First-principles data

At the r2SCAN on r2SCAN+rVV10 geometries level, a free-standing (101) film of 8 cation layers cut from polar orthorhombic (Pca21) HfO2 (polar axis c, with 1 × (Cl⁻ added on the positive face and H⁺ added on the negative face) per 36 Å² cell) (remark: not checked against measurements; the bare film is only metastable) shows a ΔE per surface charge pair added by HCl uptake, vs. the bare slab (negative if favorable) of -3.841 eV.
According to PBEsol on r2SCAN+rVV10 geometries, a Pbcn Hf₀.₅Zr₀.₅O₂ (101) slab in vacuum (8 cation layers) (indexing cell: 4.9 × 5.7 × 5.2 Å, cation order: alternating Hf/Zr planes, H₂O coverage: 2 per 41 Å² cell on each face) (remark: the same calculation in r2SCAN+rVV10 missed its lab check; the bare film is only metastable; it may have no barrier to the lower form; only metastable) has an adsorption energy per H₂O relative to the bare film (negative if favorable) of -1.515 eV.
According to one-shot HSE06 on r2SCAN+rVV10 orbitals and geometries, an isolated slab with 6 metal-atom layers built from bulk ferroelectric Pca21 ZrO₂ in the (001) orientation (27 Å² surface cell, each face with 1 O replaced at 2 Cl per O, polar along [001], faces identified by polarization as cut) (remark: not checked against measurements; the film left that phase as it relaxed, and what it became depends on the search; rough, as the bare film leaves this phase) has a ΔE_rxn per O exchanged for 2 Cl (clean-slab reference, HCl consumed, H₂O formed, negative if favored) of -0.543 eV.